First-principles data

Q: What does DFT (PBEsol) give for vanadium diboride (space group R-3m) (-1.6% uniaxial strain along [0001]) (remark: without LO-TO splitting)?
A: The ω_max(Γ) is 1000 cm⁻¹.

Q: What does r2SCAN meta-GGA give for TiWVC3 (space group P3m1) (+0.5% biaxial strain in the (10-10) plane) (remark: without LO-TO splitting)?
A: The ω_max(Γ) is 677 cm⁻¹.

Q: What does DFT (PBEsol) give for Rb3AlGa2O6 (space group C2/m) (remark: without LO-TO splitting)?
A: The ω_max(Γ) is 547 cm⁻¹.

Task: estimate the DFT (PBEsol) result for SrMgAu2Ge2 (space group P-3m1) (remark: without LO-TO splitting).
Answer: ω_max(Γ) 217 cm⁻¹

Task: estimate the DFT (PBEsol) result for HfAl2Mn3 (space group P4/mmm) (+3.6% shear strain between [100] and [001]) (remark: without LO-TO splitting).
Answer: ω_max(Γ) 333 cm⁻¹

Task: estimate the DFT (PBEsol) result for CdSbP (space group C2) (remark: without LO-TO splitting).
Answer: ω_max(Γ) 417 cm⁻¹

Task: estimate the SevenNet-0 (machine-learned potential) result for Co3PtN (space group Pm-3m) (+2% biaxial strain in the (001) plane) (remark: without LO-TO splitting).
Answer: ω_max(Γ) 408 cm⁻¹

Q: What does HSEsol give for In2Ge (space group C2/m) (remark: without LO-TO splitting)?
A: The ω_max(Γ) is 166 cm⁻¹.